{"formula": "rhombohedral AlAg2Ba", "sg": "R-3m", "xc": "HSE06 hybrid DFT", "theoretical band-gap energy [eV]": 0.00}
{"formula": "(010)-oriented orthorhombic Cr2O3 surface", "sg": "Immm", "case": "7.7 Å film", "xc": "DFT (PBEsol)", "remark": "not the ground state", "theoretical band-gap energy [eV]": 0.16, "measured": "bulk Cr2O3 (R-3c): band gap 3.3 eV (crystalline)"}
{"formula": "YPd2Ga", "sg": "Pnma", "case": "(100) surface, 10.9 Å film", "xc": "HSE06 hybrid DFT", "theoretical band-gap energy [eV]": 0.00}
{"formula": "orthorhombic RbSb", "sg": "P212121", "xc": "sX-LDA", "theoretical band-gap energy [eV]": 0.71, "measured": "band gap 0.88 eV"}
{"formula": "La2NiAgZn", "sg": "P21/m", "case": "(010) surface, 4.5 Å film", "xc": "DFT (PBEsol)", "theoretical band-gap energy [eV]": 0.00}
{"formula": "rhombohedral UO2F2", "sg": "R-3m", "case": "two-dimensional crystal, 4 layers", "xc": "TASK", "theoretical band-gap energy [eV]": 2.91}
{"formula": "(100)-oriented tetragonal AgAu3 surface", "sg": "I4/mmm", "case": "8.1 Å film", "xc": "HISS", "theoretical band-gap energy [eV]": 0.00}
{"formula": "orthorhombic Cd8S2O3SeTe2", "sg": "Pmm2", "xc": "mTASK", "theoretical band-gap energy [eV]": 0.36}